First-principles data

vdW-DF2 run on Al(NEt2)3 adsorbed on bare Cu(111), coverage 0.67 per nm², intact finished: shortest adsorbate–surface N–Cu distance = 2.42 Å